Calculated properties

r2SCAN+rVV10 predicts that ferroelectric orthorhombic (Pca2_1) Hf0.5Zr0.5O2(111) sandwiched between short-circuited Rh(111) electrodes (6 cation planes thick, ordered alloy, fcc Rh strained to fit the film, abrupt single-domain model, polarization counted from cubic fluorite, with 1/2 N added for each outermost cation at its top interface, polarized toward the top interface, at the interface that the polarization points toward) (remark: not checked against measurements) has a N_contacts/A for Hf(film)–Rh(electrode) of 13.3 per nm², a shortest contact distance between film Hf and electrode Rh atoms of 2.85 angstrom, an average Hf(film)–Rh(electrode) contact distance of 3.35 angstrom, a N_contacts/A for Zr(film)–Rh(electrode) of 13.3 per nm², a shortest contact distance between film Zr and electrode Rh atoms of 2.95 angstrom and an average Zr(film)–Rh(electrode) contact distance of 3.35 angstrom.